1. aqueous [NbO(HSO4)(SO4)(H2O)3], pentagonal bipyramidal, singlet, ligand bound by 3 sulfuryl O, protonated at sulfuryl O; ligand, in any protonation state: sulfate: ωB97M-V/SMD//B3LYP-D4 with no outer waters lowest Wiberg bond order from Nb to the ligand's sulfuryl O 0.27, highest Wiberg bond order from Nb to the ligand's sulfuryl O 0.52, Wiberg bond order from Nb to oxo 2.00, lowest Wiberg bond order from Nb to water 0.39, highest Wiberg bond order from Nb to water 0.41